Simulation summary

| Compound | Symmetry | Theory | E_form [eV atom⁻¹] |
|---|---|---|---|
| LaPt2Zn3 | P6/mmm | DFT-r2SCAN | -0.8 |
| Fe2NiAl | P4/mmm | DFT-r2SCAN | -0.3 |